Simulation summary

rev-vdW-DF2//r2SCAN+rVV10 predicts that the reaction Ru(EtCp)2 → C14H17Ru* + H* (by C-H scission; Ru(EtCp)2 = bis(ethylcyclopentadienyl)ruthenium) at a full inhibitor layer of thiophene (bound by thiophene → C4H3S* + ½ H2; 4.7 per nm²) on bare Cu(111) (1.48 nm² cell) (remark: not checked against measurements; a higher saddle may lie on the way; an unconfirmed saddle; the inhibitors move aside, over an unknown barrier) has a transition-state energy (relative to the separated reactants) of 2.28 eV, an activation barrier (from the adsorbed state) of 2.94 eV and a shift of the transition-state energy by the inhibitor (inhibited less uninhibited surface, each at its best site) of 1.94 eV.
optB88-vdW//r2SCAN+rVV10 gives the reaction [C6H6N]* + HfCpCl3 → Cl* + [C6H6N]Hf(C5H5)Cl2 (HfCpCl3 = trichloro(cyclopentadienyl)hafnium) at a full inhibitor layer of aniline (bound by aniline + OH* → C6H6N* + H2O; 4.2 per nm²), less one molecule per cell, on amorphous HfO2 with 6.7 OH per 100 Å² of surface (surface cell area 1.19 nm²) (remark: not checked against measurements; from a constrained structure, not a true saddle; one patch of a glass that a learned potential made) a transition-state energy (relative to the separated reactants) of -0.02 eV and an activation barrier (from the adsorbed state) of 0.94 eV.
rev-vdW-DF2//r2SCAN+rVV10 predicts that the reaction [C6H12BO2]* + Ru(EtCp)2 → EtCp* + [C6H12BO2]Ru(EtCp)* (Ru(EtCp)2 = bis(ethylcyclopentadienyl)ruthenium) at a full inhibitor layer of pinacolborane (bound by HBpin → BC6H12O2* + ½ H2; 2.5 per nm²) on clean Ru(0001) (surface cell area 1.57 nm²) (remark: not checked against measurements; from a constrained structure, not a true saddle) has a transition-state energy (relative to the separated reactants) of 5.98 eV and an activation barrier (from the adsorbed state) of 6.53 eV.
r2SCAN+rVV10 predicts that the reaction Ru(EtCp)* + H2 → RuH* + EtCpH on methylated amorphous SiO2 (a model of SiOCH), with 2.8 Si-CH3 and 1.4 OH per nm², carrying the product of O-H* + Ru(EtCp)(NC4H4) → O-Ru(EtCp)* + pyrrole (1.45 nm² cell) (remark: not checked against measurements; from a constrained structure, not a true saddle; one patch of a glass that a learned potential made; the reference surface relaxed to a lower form; the slab may have a lower form) has a transition-state energy (relative to the separated reactants) of 0.50 eV.
optB88-vdW//r2SCAN+rVV10 predicts that the reaction [C2H5O]* + HfCl4 → Cl* + [C2H5O]HfCl3 at a full inhibitor layer of (3-aminopropyl)triethoxysilane (bound by APTES → SiC7H18NO2* + C2H5O*; 1.3 per nm²) on clean W(110) (surface cell area 1.48 nm²) (remark: not checked against measurements; the reference layer relaxed to a lower form) has a transition-state energy (relative to the separated reactants) of 0.34 eV, an activation barrier (from the adsorbed state) of 0.98 eV and a reaction energy (from the separated reactants to the separated products) of -0.30 eV.
rev-vdW-DF2//r2SCAN+rVV10 gives the reaction [C2H3O2]* + MoCp2H2 → H* + [C2H3O2]MoH(C5H5)2 (MoCp2H2 = bis(cyclopentadienyl)dihydridomolybdenum) at a full inhibitor layer of acetic acid (bound by AcOH + NH2* → C2H3O2* + NH3; 4.3 per nm²) on amorphous Si3N4 with surface densities of 4.3 NH2 and 4.3 NH per nm² (surface cell area 1.16 nm²) (remark: not checked against measurements; its edge-sharing tetrahedra may be unusually reactive; one patch of a glass that a learned potential made; the slab has a lower form) a transition-state energy (relative to the separated reactants) of 2.45 eV, an activation barrier (from the adsorbed state) of 3.19 eV, a reaction energy (from the separated reactants to the adsorbed products) of 0.78 eV and a reaction energy (from the separated reactants to the separated products) of 1.20 eV.
rev-vdW-DF2//r2SCAN+rVV10 predicts that the reaction [C11H19O2]* + Ru(tmm)(CO)3 → [C11H19O2]Ru(tmm)(CO)2* + CO (Ru(tmm)(CO)3 = tricarbonyl(trimethylenemethane)ruthenium) at a full inhibitor layer of 2,2,6,6-tetramethyl-3,5-heptanedione (enol) (bound by Hthd → C11H19O2* + ½ H2; 1.7 per nm²), less one molecule per cell, on bare TiN(100) surface (surface cell area 1.78 nm²) (remark: not checked against measurements; a lower path may exist; a structure isn't fully relaxed; from a constrained structure, not a true saddle; its electronic state is in doubt) has a transition-state energy (relative to the separated reactants) of 2.86 eV and an activation barrier (from the adsorbed state) of 3.85 eV.